DFT results

With PBEsol + Boltzmann transport with a constant mean free path, we obtain for monoclinic Pd5B2 (space group C2/c) (relaxed using the r2SCAN functional, b the shortest axis and a the longest) (remark: the same calculation in r2SCAN missed its lab check) an apparent Hall density at T = 295 K based on the magnitude of the average R_H of 9.28 ×10²² cm⁻³ and a μ_Hall/ℓ (T = 295 K, MFP ℓ in nm) of 0.443 cm² V⁻¹ s⁻¹.
With r2SCAN+rVV10, we obtain for an adsorbed Rh monomer on the half-monolayer (2×1) phase of O on Mo(110) (O in threefold hollow sites) (remark: the adatom is metastable, as it's lower once it enters or rearranges the surface) a d_min(adatom–Mo) at the lowest-energy adsorption site of 2.36 Å, a height h at the preferred adsorption site, above the top atom of the clean surface of 0.67 Å, a Bader charge at the most stable site of -0.34 e and an abs(μ_spin) on the adatom (Hirshfeld, lowest site) of 0.00 Bohr magnetons.
Calculations on SiH3(NMe2) adsorbed on amorphous SiO2 with 4.1 Si-CH3 per nm² (coverage 0.69 per nm², intact) with r2SCAN+rVV10 (remark: one small patch, and a learned potential made the glass) yield a net Bader charge of the adsorbate of 0.02 e and a shift in the local vacuum level above the surface upon adsorption of -0.09 eV.
With r2SCAN with semicore states, we obtain for a Ga atom (bonded to 4 O at 1.80 to 1.92 Å) in low-density amorphous InGaZnO4 (4.75 g/cm³) (pristine, quenched model 7) (remark: such values missed their lab check; a learned potential made the glass) a NQCC C_Q for Ga-71 of 18.7 MHz.
With ωB97M-V//ωB97X-D3(BJ), we obtain for the gas-phase dissociative electron attachment e⁻ + Hf(OMe)4(AsH3) → Hf(OMe)3(AsH3)⁻ (rearranged) + OCH3 (remark: not checked against measurements) a thermochemical threshold at 0 K of 4.43 eV.
Calculations on the gas-phase dissociation SeHMe → SeH + CH3 with B2GP-PLYP-D3(BJ)//ωB97X-D3(BJ) (remark: not checked against measurements) yield a dissociation energy at 0 K of 2.57 eV.
Calculations on interstitial O atom in the vicinity of the a-HfO2/a-In3GaZn2O8 interface (5.8 Å into the amorphous In3GaZn2O8 from interface 2, bonded to 1 O at charge +2, bonded to 1 Ga + 2 In + 1 Zn at charge -2) with TASK (remark: one site in one model; one charge is only metastable; the glass itself may hold the carrier; the defect moves or rebonds away from this site; not converged with the cell's size; the same calculation in HSE06 missed its lab check) yield a (+1/0) charge transition level above the a-In3GaZn2O8 VBM of -0.48 eV.
Calculations on Al substituting for La (Al_{La}) in A-La2O3 (N↑ − N↓ equivalent to 1 μB at q = +1 and 0 μB at q = 0) with HISS (remark: such barriers missed their lab check, and real ones can be far lower) yield a classical thermal barrier for electron capture from the 1D configuration-coordinate model, starting charge state +1 of 2.45 eV and a Marcus barrier for conduction-band electron capture by the +1 charge state of 2.39 eV.
With PBEsol on HSE06 geometries, we obtain for a substitutional Au dopant adjacent to interstitial H (Au_{Si}–H_{i}) in c-Si (q = 0, S = 1, approx. Cs point group) (remark: the ground state is unsure) a total spin population on the Au atoms of 0.26 electrons, a total spin population on the H atoms of 0.04 electrons and a total spin population on the Si atoms of 1.70 electrons.
Calculations on a surface Al atom (bonded to F and 4 O, and to O of the adsorbate; 1.7 Å below the adsorbate-free surface's top heavy atom) beside intact adsorbed iPrOH on amorphous Al2O3 surface with F at an areal density of 7.2 atoms/nm² (areal coverage of 0.90 per square nanometer) with r2SCAN ΔSCF on r2SCAN+rVV10 geometries (remark: its lab check passed, but had no case like this; one small patch, and a learned potential made the glass; the surface is metastable, as it has a lower form) yield an aluminum 2p3/2 core-electron binding energy shift (ΔCEBE) from the same level in the substrate of 0.66 eV, an initial-state term of ΔE_B(Al 2p3/2) relative to the substrate line of 0.51 eV and a core-hole screening contribution to the Al 2p3/2 BE shift relative to the substrate signal of 0.15 eV.
Calculations on the gas-phase dissociative electron attachment e⁻ + nBuSH → nBu + SH⁻ (parent molecule: 1-butanethiol) with CCSD(T)//ωB97X-D3(BJ) (remark: not checked against measurements) yield a thermochemical threshold at 0 K of 0.87 eV.
Calculations on AlMe2Cl adsorbed on bare amorphous HfO2 (molecularly adsorbed at 0.84 per nm²) with r2SCAN+rVV10 (remark: one small patch, and a learned potential made the glass) yield a net Bader charge of the adsorbate of 0.11 e and a shift in the local vacuum level above the surface upon adsorption of 0.32 eV.
Calculations on the gas-phase dissociative ionization e⁻ + Ir(O)H → IrH⁺ + O + 2 e⁻ with r2SCAN-D4//ωB97X-D3(BJ) (remark: not checked against measurements) yield a thermochemical threshold at 0 K of 13.97 eV.
Calculations on a freestanding [110]-oriented nanowire, 0.41 nm in diameter, of tetragonal TaP (space group I4_1md) (4-atom Ta2P2 repeat unit) with RPBE on rescaled r2SCAN geometries (remark: not checked against measurements) yield an energy per atom relative to the bulk crystal at 0 K of 1.731 eV/atom and an energy relative to bulk, normalised to the nominal surface area (T = 0 K) of 1.79 J/m2.
With transition-state theory on optB88-vdW//r2SCAN+rVV10, we obtain for the reaction Ru(EtCp)2 → C14H17Ru* + H* (by C-H scission; Ru(EtCp)2 = bis(ethylcyclopentadienyl)ruthenium) at a full inhibitor layer of benzaldehyde (bound by benzaldehyde → C7H5O* + ½ H2; 2.5 per nm²) on bare Ru(0001) surface (1.57 nm² periodic slab, gas held at 10 Pa) (remark: not checked against measurements; the inhibitors move aside, over an unknown barrier; with estimated vibrations) an Arrhenius activation energy at 250 °C, relative to the adsorbed state of 1.90 eV, a log10(k/s⁻¹) from the adsorbed state at 250 °C of -5.5, a log10(k_−1/s⁻¹) for the reverse step at 250 °C of 11.2 and a log10 of the reaction probability at 250 °C of -13.2.
Calculations on tetragonal YCuP2 (space group P4/nmm) (r2SCAN-optimized geometry) with LAK + Boltzmann transport with a constant relaxation time (remark: the same calculation in r2SCAN missed its lab check on Hall coefficients for a constant mean free path; the mean Hall coefficient's sign depends on the scattering that is assumed; so anisotropic that a polycrystal's value can lie far from the mean; numerically unsure, as it hardly conducts in one direction) yield an ordinary low-field Hall coefficient R_H for B ∥ a at 295 K (negative for electrons) of -6.39 ×10⁻¹⁰ m³/C, an ordinary Hall resistivity per unit field ρ_H/B at 295 K for weak B along c (negative for electron-like conduction) of 0.801 ×10⁻¹⁰ m³/C and an orientationally averaged weak-field ordinary Hall coefficient at 295 K of -3.99 ×10⁻¹⁰ m³/C.
Calculations on a vacuum-separated ZrO2 (100) slab containing 6 cation planes and constructed from the non-centrosymmetric orthorhombic structure (space group Pca2_1) (polar c axis, 1×2 surface cell (51 Å²), unpassivated, 2 Al_Zr + 1 V_O per cell, Al in the subsurface (second) cation layer) with r2SCAN+rVV10 (remark: not checked against measurements; the doped film is only metastable) yield an average effective coordination number (ECN) of aluminum atoms of 4.0, a mean Al bond distance of 1.783 Å, an average Bader charge of Al of 2.48 e, a nearest-neighbor Al–Al distance of 4.65 Å, a shortest Al–V_O distance of 2.99 Å and a bond-vector change averaged over bonds far from the dopants of 0.03 Å.
With ωB97M-V//PBE0-D3(BJ), we obtain for the gas-phase reaction InMe3(thf) → InMe3 + THF (thf: tetrahydrofuran) (remark: this method missed its lab check) a DH_298 (bond dissociation enthalpy) of 58.0 kJ mol⁻¹, a Gibbs free energy of reaction at 298 K and 1 bar of 11 kJ mol⁻¹, a Gibbs free energy of reaction at 500 K and 1 bar of -22 kJ mol⁻¹ and a Gibbs free energy of reaction at 700 K and 1 bar of -54 kJ mol⁻¹.
With B2GP-PLYP-D3(BJ)//ωB97X-D3(BJ), we obtain for gaseous B(PH3) (name: (phosphine)boron) (remark: a ground state's spin is unsure) a ΔE_elec (quartet − doublet) of 0.32 eV.
With HSE06, we obtain for interstitial P in tetragonal PbTiO3 (space group P4mm) (remark: a lower state may be missing; a further charge may be stable; this method missed its lab check) a most positive thermodynamically stable charge state of 5 e and a lowest charge state that is stable of -1 e.
With r2SCAN-D4/SMD//B3LYP-D4 with 12 explicit outer waters, we obtain for the aqueous equilibrium [Cu(C2H7NO)(H2O)4]²⁺ ⇌ [Cu(C2H7NO)(OH)(H2O)2]⁺ + H2O + H⁺ (ligand, in any protonation state: ethanolamine) (remark: the same calculation in ωB97M-V/SMD missed its lab check; the method's mean absolute error on like measurements is 2.6 log units) an acid ionization constant (pK_a) at 25 °C of 3.3.
With r2SCAN on r2SCAN+rVV10 geometries, we obtain for the reaction P=O + NH3 → P(NH2)-OH of one molecule with one P=O bond in phosphosilicate glass (PSG) with P:Si = 1:8 (Si32P4O74 model) (one typical site, bond length 1.46 Å, first shell of attacked P: O at 1.46, 1.55, 1.57, 1.57 Å, first shell of double-bonded O: 1 P) (remark: barely checked against measurements; the glass is a bond-switching model; other bonds change too; probably about 0.2 eV too low, to judge by coupled cluster on molecules; includes the molecule's move from another atom, where it may react more easily) an E_act with respect to the molecule's most favorable state next to the bond of 2.05 eV.
With LC-ωPBE-D3(BJ)/SMD//B3LYP-D4, we obtain for the aqueous reaction H3PO4 + Si(OH)3(OSiF(OSi(OH)3)2) → SiF(OSi(OH)3)2(OP(O)(OH)2) + Si(OH)4 (undissociated molecules at 1 mol/L in pure water, no explicit solvent) (remark: checked against only a few measurements) a Gibbs free energy of reaction at 25 °C of 1.6 kJ mol⁻¹.
With RPBE on r2SCAN geometries, we obtain for Pt substituting for Ti (Pt_{Ti}) in cubic TiC (space group Fm-3m) (remark: not checked against measurements) a solution energy of Pt relative to bulk Pt and bulk Ti of 4.45 eV.